DFT results

Formula & Space group & System & Method & Remark & Result \\
\hline
hexagonal V2AlC & P63/mmc, #194 & Cr_i migration & optB86b-vdW on r2SCAN geometries & not checked against measurements & migration barrier within the (001) plane 0.46 eV; upper bound on the barrier to 3D long-range migration, E_m 4.33 eV; formation energy of the highest transition state for Cr migration, referenced to bulk Cr 4.31 eV \\
IrAl & Pm-3m & Li migration by the vacancy mechanism, on Ir's site, paired with a vacancy of Ir & r²SCAN & not checked against measurements; the ideal crystal is unstable in this method; an upper bound; activation energies built on it missed their lab check & migration barrier in all three dimensions 4.86 eV; peak energy of the highest impurity–vacancy exchange step, measured from the most strongly bound impurity–vacancy pair 1.82 eV \\
cubic Nb & Im-3m, #229 & Zn_i migration & optB86b-vdW on r2SCAN geometries & not checked against measurements; activation energies built on it missed their lab check & migration barrier in all three dimensions 0.14 eV \\
orthorhombic Ni2Si & Pnma, #62 & vacancy-mediated migration of Rh, on Ni's site, paired with a vacancy of Ni, axes b < a < c & RPBE on r2SCAN geometries & not checked against measurements; activation energies built on it missed their lab check & diffusion barrier along [010] 1.11 eV; upper-bound migration barrier for diffusion in the (100) plane 1.67 eV; upper bound on the barrier to 3D long-range migration, E_m 1.80 eV; peak energy of the highest impurity–vacancy exchange step, measured from the most strongly bound impurity–vacancy pair 1.06 eV \\
diffusion of the interstitial B along the coincidence interface of RuAl(110) with Ti-terminated TiN(111) & - & matched at 13:21 surface cells, rotated by 11.3°, TiN strained by 1.7% and -1.2% & RPBE & the same calculation in r2SCAN missed its lab check; an idealized interface & migration energy barrier in the [001] direction 1.84 eV; migration energy barrier in the [1-10] direction 1.84 eV; lowest activation energy for migration along the boundary minus that in the bulk 0.55 eV; migration barrier in the easiest direction minus the bulk's, plus the segregation energy -0.44 eV \\
IrO2 & P42/mnm & Sn migration by the vacancy mechanism, on Ir's site, paired with a vacancy of Ir & optB86b-vdW on r2SCAN geometries & not checked against measurements; a structure wasn't relaxed in its final electronic state; activation energies built on it missed their lab check & migration barrier in all three dimensions 4.57 eV; peak energy of the highest impurity–vacancy exchange step, measured from the most strongly bound impurity–vacancy pair 3.04 eV \\
diffusion of the pair of substitutional S and a vacancy on Ni sites along the (101) twin boundary in MnP-type NiSi & - & - & r²SCAN & not checked against measurements; a lower path may exist & migration energy barrier in the [010] direction 2.08 eV; migration energy barrier in the [-101] direction 2.01 eV; lowest activation energy for migration along the boundary minus that in the bulk -0.13 eV; migration barrier in the easiest direction minus the bulk's, plus the segregation energy -1.95 eV \\
NbB2 & P6/mmm & Si migration by the vacancy mechanism, on Nb's site, paired with a vacancy of Nb & PBEsol on r2SCAN geometries & not checked against measurements; a structure wasn't relaxed in its final electronic state; an upper bound; activation energies built on it missed their lab check & migration barrier within the (001) plane 4.28 eV; upper bound on the barrier to 3D long-range migration, E_m 7.02 eV; peak energy of the highest impurity–vacancy exchange step, measured from the most strongly bound impurity–vacancy pair 0.37 eV \\
hexagonal Ti2AlC & P63/mmc, #194 & vacancy-mediated migration of La, on Al's site, paired with a vacancy of Al & r²SCAN & not checked against measurements; activation energies built on it missed their lab check & migration barrier within the (001) plane 0.65 eV; peak energy of the highest impurity–vacancy exchange step, measured from the most strongly bound impurity–vacancy pair 0.16 eV \\
diffusion of the pair of substitutional B and a vacancy on Si sites along the (211) twin boundary in C11b MoSi2 & - & - & GGA-PBEsol & not checked against measurements; may depend on the cell's width & migration energy barrier in the [1-20] direction 1.74 eV; migration energy barrier in the [21-5] direction 1.74 eV; lowest activation energy for migration along the boundary minus that in the bulk 1.12 eV \\
RhSi & Pnma & Hf migration by the vacancy mechanism, on Rh's site, paired with a vacancy of Rh, axes b < a < c & optB86b-vdW on r2SCAN geometries & not checked against measurements; an upper bound; activation energies built on it missed their lab check & diffusion barrier along [010] 2.76 eV; upper-bound migration barrier for diffusion in the (001) plane 2.92 eV; upper bound on the barrier to 3D long-range migration, E_m 3.60 eV; peak energy of the highest impurity–vacancy exchange step, measured from the most strongly bound impurity–vacancy pair 1.83 eV \\
diffusion of the interstitial C along the Σ5 (310)[001] symmetric tilt grain boundary in fluorite CoSi2 & - & - & RPBE & not checked against measurements & migration energy barrier in the [001] direction 1.47 eV; migration energy barrier in the [1-30] direction 2.00 eV \\
Ta4N5 & I4/m & Au migration by the interstitial mechanism & optB86b-vdW on r2SCAN geometries & not checked against measurements; a lower, disordered structure isn't counted & diffusion barrier along [001] 4.16 eV; upper bound on the barrier to 3D long-range migration, E_m 4.61 eV; formation energy of the highest transition state for Au migration, referenced to bulk Au 10.02 eV \\
trigonal V2N & P-31m, #162 & vacancy-mediated migration of Mo, on V's site, paired with a vacancy of V & PBEsol on r2SCAN geometries & not checked against measurements; a lower path may be missing; activation energies built on it missed their lab check & migration barrier within the (001) plane 2.74 eV; upper bound on the barrier to 3D long-range migration, E_m 3.16 eV; peak energy of the highest impurity–vacancy exchange step, measured from the most strongly bound impurity–vacancy pair 2.54 eV \\
trigonal Nb2N & P-31m, #162 & vacancy-mediated migration of Cd, on Nb's site, paired with a vacancy of Nb & r²SCAN & not checked against measurements; activation energies built on it missed their lab check & migration barrier within the (001) plane 3.40 eV; upper bound on the barrier to 3D long-range migration, E_m 3.84 eV; peak energy of the highest impurity–vacancy exchange step, measured from the most strongly bound impurity–vacancy pair 0.93 eV \\
Ti2AlN & P63/mmc & Na migration by the vacancy mechanism, on Al's site, paired with a vacancy of Al & optB86b-vdW on r2SCAN geometries & not checked against measurements; activation energies built on it missed their lab check & migration barrier within the (001) plane 0.70 eV; peak energy of the highest impurity–vacancy exchange step, measured from the most strongly bound impurity–vacancy pair 0.38 eV \\